Formula; Symmetry; System; Method; Remark; Result
MgO; Fm-3m; B on Mg's site next to Li on Mg's site, charge -1, spin 1/2, about Cs symmetry, nucleus: B with 3 O at 1.51 to 1.58 Å, 1 Li at 2.50 Å and 2 Mg at 2.51 Å, part of the defect and with the most spin; r2SCAN on HSE06 geometries; in a test radical the isotropic part was over 25% off the all-electron value; "isotropic ¹¹B hyperfine coupling constant 668 MHz; ¹¹B anisotropic hyperfine constant b (A∥ = a + 2b) 37.8 MHz"
zinc-blende gallium(III) arsenide; F-43m, No. 216; O_As-Si_As complex, charge -1, spin 1/2, about C1 symmetry, nucleus: Ga with 3 As at 2.46 to 2.47 Å, with the most spin; PBEsol on HSE06 geometries; "this charge is never the stable one; the isotropic part lacks core polarization"; "⁶⁹Ga isotropic hyperfine coupling 1292 MHz; ⁶⁹Ga anisotropic hyperfine parameter b (A∥ = a + 2b) 59.0 MHz"
bare wurtzite ZnO(10-10); -; ordered monolayer of the carboxylic acid C19H38O2 (R-COOH → RCOO* + H*, R = octadecyl, H* on a surface anion); r2SCAN+rVV10 on rev-vdW-DF2 geometries; "not checked against measurements; a small difference, which magnifies errors"; "ΔE per added molecule (2.98 → 3.98 molecules/nm², ΔE < 0 favorable) -3.1 eV; ΔE per added molecule (3.98 → 4.47 molecules/nm², ΔE < 0 favorable) -2.6 eV"
elementary step Mo(PF3)6* → Mo(PF3)5* + PF3* on Mo(110) at an O precoverage of 6.8 nm⁻²; -; slab cell with a surface area of 1.75 nm²; RPBE//rev-vdW-DF2; the reactant is unbound in this method, so this means little; reaction barrier measured from the adsorbed reactant 1.50 eV
Ru(0001) + 1/4 ML O (hcp hollows, 2×2); -; band of the symmetric C-H stretch of CH3 bonded to C (one mode per cell) at the reacting site after the step ZnEt2 → ZnEt* + Et*, 1.0 nm² per periodic cell; rev-vdW-DF2; the product may have lower forms; average bond length for the stretching mode 1.105 angstrom
amorphous In-Ga-Zn oxide (In:Ga:Zn = 3:2:1); -; "O atom (bonded to 2 In and 1 Ga; 3.35 Å from the defect) at an O vacancy holding one H (charge +1; as H on metal; the missing O was bonded to 1 In and 2 Ga; nearest metals Ga at 1.7 Å, Ga at 2.1 Å, In at 2.5 Å, Ga at 3.0 Å and Zn at 3.6 Å)"; r2SCAN meta-GGA; "such values missed their lab check; a learned potential made the glass"; "NQCC C_Q for ¹⁷O 5.73 MHz; EFG asymmetry parameter η 0.19"
HfO2(-111) (monoclinic, hydroxylated, 2.3 terminal OH nm⁻² + 2.3 bridging OH nm⁻²); -; "surface O atom (bonded to 3 Hf, and to Hf of the adsorbate; 1.1 Å below the adsorbate-free surface's top heavy atom) beside the adsorbed product of the step O-Hf(C5H5)(NMe2)2* + O → O-Hf(C5H5)(NMe2)(NMeCH2)* + OH (earlier: HfCp(NMe2)3 binds at O-H and loses NMe2 as HNMe2), adsorbate coverage of 0.76 per nm²"; r2SCAN on r2SCAN+rVV10 geometries; the product may have lower forms; "ground-state Bader charge of O -1.36 e; Bader charge of O with the core hole (hole charge included) -0.83 e"
half a monolayer of O in threefold-hollow sites on W(110), 2×1; -; "band of the C-H stretch of CH3 bonded to N (mixed with the symmetric C-H stretch of CH3 bonded to Si; the higher in wavenumber of 2 such; one mode per cell) at the reacting site after the step SiMe3(NMe2) → SiMe3* + NMe2*, 1.1 nm² per periodic cell"; GGA-PBEsol; "not checked against measurements; the product may have lower forms"; IR band intensity per simulation cell (electric field along the surface normal) 9.5 km/mol
aqueous Si-Ge scission with OH⁻ as the etching species (SiH2(GeH3)-GeH3 cluster for SiGe); -; with 1 more explicit water and 1 M etchant, adduct-forming associative path; ωB97M-V/SMD//B3LYP-D4; "this method missed its lab check; with so few waters the barrier may be far off; ωB97M-V's barriers for Ge and SiGe are far above those from measured etch rates"; "gas-phase electronic energy component of the Gibbs free energy of activation at 25 °C -117.9 kJ mol⁻¹; solvation contribution to the Gibbs free energy of activation (implicit solvent, 25 °C) 108.6 kJ mol⁻¹; ZPE contribution to ΔG‡ at 25 °C 6.6 kJ mol⁻¹; thermal enthalpy part of the Gibbs energy barrier at 25 °C 0.2 kJ mol⁻¹; entropic contribution (−TΔS‡) to the Gibbs free energy of activation at 25 °C 41.2 kJ mol⁻¹"
Ni(CH2CHCH2)* + H* → Ni* + CH3CHCH2* on NiAl (100), Al-terminated surface; -; -; optB88-vdW//rev-vdW-DF2; "the same calculation in rev-vdW-DF2 missed its lab check; a lower minimum lies just before the saddle"; activation barrier with respect to the separately adsorbed reactants 1.33 eV
VSi2; P6222; P trapped at a vacancy of Si, P next to 5 V and 9 Si; PBEsol on rescaled r2SCAN geometries; not checked against measurements; "binding energy of interstitial phosphorus to the vacancy excluding ZPE (positive for attraction) 6.53 eV; zero-point-corrected vacancy binding energy E_bind of interstitial P (ZPE from r2SCAN, positive when binding is favorable) 6.56 eV"
amorphous In-Zn-O with In:Zn = 5:1; -; "In atom (bonded to 5 O and 1 H; to 6 O without the defect; 2.05 Å from the defect) at an O vacancy holding one H (charge +1; as H on metal; the missing O was bonded to 3 In; nearest metals In at 2.0 Å, In at 2.0 Å, In at 2.2 Å, Zn at 3.3 Å and In at 3.6 Å)"; r2SCAN meta-GGA; "such values missed their lab check, which had only other elements; a learned potential made the glass"; "¹¹⁵In quadrupolar coupling constant C_Q -140 MHz; EFG asymmetry parameter η 0.23"
ZrO2 bulk; P21/c; etch reaction ZrO2(s) + 4 CF3COOH(g) → Zr(CF3COO)4(g) + 2 H2O(g); ωB97M-V//r2SCAN+rVV10; only r2SCAN+rVV10 has a lab check's verdict; overall reaction energy, normalised to the number of atoms removed 0.76 eV
bixbyite indium(III) oxide; -; Mo_In-F_i complex, lowest-energy configuration for each charge state; DD-r2SCAN; "the supercell may bias an open shell's anisotropy; not checked against measurements"; "lowest (most negative or least positive) strain derivative of the formation energy among defect orientations, (001) biaxial tension, charge state +1, Fermi level at the valence band maximum -36 meV/%; (dE_f/dε_∥)_max over orientations, (001) biaxial strain, tension positive, q = +1, E_F = E_VBM 1 meV/%; dE_f/dε for uniaxial stress ∥ [110] (ε > 0 in tension, q = +1, E_F = E_VBM, min. over orientations) -46 meV/%; max ∂E_form/∂ε for [110] uniaxial stress, tension positive, maximum taken over orientations, charge state q = +1, ε_F = VBM 21 meV/%"
monoclinic zirconium dioxide; -; Ir_Zr, defect charge of -3; r2SCAN meta-GGA; such values missed their lab check, which had only other elements; "initial-state Zr 3d BE shift vs. pristine bulk (one atom, 3.8 Å from defect center) -0.59 eV; initial-state Zr 3d BE shift vs. pristine bulk (one atom, 4.3 Å from defect center) -0.85 eV"
amorphous In-Ga-O with In:Ga = 1:5; -; "O atom (bonded to 1 In and 2 Ga; 2.97 Å from the defect) at interstitial H (charge -1; as a hydroxyl; nearest metals Ga at 2.4 Å, Ga at 2.5 Å, Ga at 2.5 Å, Ga at 2.7 Å and Ga at 2.8 Å)"; LAK on r2SCAN geometries; "such values missed their lab check; a learned potential made the glass; metals trap two of the electrons, and in HSE06 such forms are almost never as stable as charge +1"; NQCC C_Q for ¹⁷O 4.78 MHz